Calculated properties

When cesium niobium nitride (CsNbN₂) (Fd3̄m) is calculated with DFT (r2SCAN), the nearest neighbours (Nb–N) is 1.93 Å and the nearest neighbours (Cs–N) is 3.69 Å.

When CuSbAs₂ (I4̄2d) is calculated with r2SCAN+rVV10, the rms displacement at 298 K (Cu, c) is 0.111 Å, the rms displacement at 298 K (Cu, perpendicular to c) is 0.118 Å, the rms displacement at 298 K (Sb, c) is 0.096 Å, the rms displacement at 298 K (Sb, perpendicular to c) is 0.101 Å, the rms displacement at 298 K (As, c) is 0.103 Å and the rms displacement at 298 K (As, perpendicular to c) is 0.105 Å.

We ran DFT (r2SCAN) on Te 3d core electrons in Bi₂TeO₆ (Cmce) (reference: NiTe2, in space group 164) and found that its binding energy from the valence band top is 575.36 eV, its binding energy shift is 2.74 eV, its initial state part of the shift is 1.19 eV and its screening part of the shift is 1.56 eV.

We ran HSE06 with spin–orbit coupling on electrons in CaO2 (Pna21) and found that its highest power factor over relaxation time (300 K) is 32 ×10¹⁰ W/(m K² s), its highest power factor over relaxation time (600 K) is 53 ×10¹⁰ W/(m K² s) and its highest power factor over relaxation time (900 K) is 59 ×10¹⁰ W/(m K² s).

We ran r2SCAN+U and HSE06 on barium manganese tin fluoride (BaMnSnF₆) (P3) (remark: signs depend on the cell's orientation) and found that its piezoelectric stress coefficient (e11) is 0.96 C/m², its piezoelectric stress coefficient (e14) is 0.07 C/m², its piezoelectric stress coefficient (e15) is -0.19 C/m², its piezoelectric stress coefficient (e22) is 0.11 C/m², its piezoelectric stress coefficient (e31) is -0.35 C/m² and its piezoelectric stress coefficient (e33) is -0.60 C/m².

We ran r2SCAN+rVV10 on manganese hafnium selenide (Mn₂HfSe₆) (C2/m) (at 300 kelvin) and found that its lattice thermal conductivity within one 100 nm grain (a) is 1.2 W/(m K), its lattice thermal conductivity within one 100 nm grain (b) is 8.1 W/(m K) and its lattice thermal conductivity within one 100 nm grain (c) is 2.0 W/(m K).

When Sr₂FeAsO₆ (Fm3̄m) (at 300 kelvin) is calculated with r2SCAN+U, the cubic forces at classical thermal displacements percent of harmonic is 15, the four phonon percent of heat carrying phonons scattering is 19 and the tunnelling percent of conductivity is 8.

When GeAs₂O₇ (P1̄) is calculated with DFT (r2SCAN), the static dielectric constant is 7.2.